crystal, system, functional, remark, result
α-cristobalite SiO2(101) with 4.9 single silanols per nm², "reaction O-VO(OiPr)2* + H2O → O-V(OH)2(OiPr)2* (addition across a double bond; following O-H* + VO(OiPr)3 → O-VO(OiPr)2* + iPrOH; the grafted V is bonded to one O of the surface), 1.63 nm² cell", transition-state theory on r2SCAN+rVV10, not checked against measurements; a higher saddle may lie on the way, "base-10 logarithm of the rate constant (s⁻¹) at 300 °C, with the adsorbed state as the initial state 4.0; base-10 logarithm of the rate constant (s⁻¹) at 400 °C, with the adsorbed state as the initial state 5.1"
β-Si3N4(0001) with 6.0 NH2 and 6.0 NH per nm², "reaction N-InMe2* + N2H4 → N-InMe(NHNH2)* + CH4 (co-reactant's ligand exchange; following N-H* + InMe3 → N-InMe2* + CH4; the grafted In is bonded to one N and two NH2 of the surface), 1.50 nm² cell", transition-state theory on HSE06-D3(BJ)//r2SCAN+rVV10 with a ωB97M-V cluster correction, r2SCAN+rVV10 missed its lab check on barriers; other bonds change too, log_10 k(100 °C) for barrier crossing by the adsorbed reactant (k in s⁻¹) -7.7; log_10 k(200 °C) for barrier crossing by the adsorbed reactant (k in s⁻¹) -3.6; log_10 k(300 °C) for barrier crossing by the adsorbed reactant (k in s⁻¹) -0.9; log_10 k(400 °C) for barrier crossing by the adsorbed reactant (k in s⁻¹) 0.9